First-principles data

DFT (r2SCAN) run on CrNi9Ge2 in P4/mmm finished: net moment = 0.16 μB per atom
DFT (r2SCAN) run on AsCrSe in Pca21, no. 29 finished: net moment = 1.00 μB per atom